When the reaction Al(CH3CH(CH2)CH3)Br* → AlBr* + CH3CH(CH2)CH3* on Al-terminated γ-TiAl(110) is calculated with r²SCAN+rVV10//rev-vdW-DF2 (remark: this method puts whole depositions too far uphill; the slab's lower magnetic state isn't used), the energy change of the surface reaction, each species adsorbed on its own is 0.42 eV.